[ωB97X-D3(BJ)] reactant complex (RC) of Sc(N(CH3)2)3 + N2H4 → Sc(N(CH3)2)2(NH2NH) + HN(CH3)2, a gas-phase protolysis, singlet spin state: Sc-N distance (bond that the reaction breaks) = 2.04 Å, Sc-N Mayer bond order (bond that the reaction breaks) = 0.77, H-N distance (bond that the reaction breaks) = 1.02 Å, H-N Mayer bond order (bond that the reaction breaks) = 0.97, Sc-N distance (bond that the reaction forms) = 2.33 Å, Sc-N Mayer bond order (bond that the reaction forms) = 0.41